Simulation summary

- Sc2InAlN4 in P2/m, +3.6% shear strain between [100] and [010]: SevenNet-l3i5 (machine-learned potential) energy relative to the unstrained cell 4.261 meV/atom, shear stress 3.378 GPa
- tetragonal HfSnSi₂O₈ in No. 119, -3.6% (001) biaxial strain: DFT-PBEsol energy relative to the unstrained cell 35.88 meV/atom, mean in-plane stress, positive in tension -15.69 GPa
- beta-K₂CO₃, under uniaxial strain of +1.5% in the [010] direction: DFT-r2SCAN energy relative to the unstrained cell 0.552 meV/atom, uniaxial stress, positive in tension 0.853 GPa
- TaAs in I41md, -0.75% biaxial strain in the (001) plane: DFT (LDA) energy relative to the unstrained cell 2.296 meV/atom, mean in-plane stress, positive in tension -2.616 GPa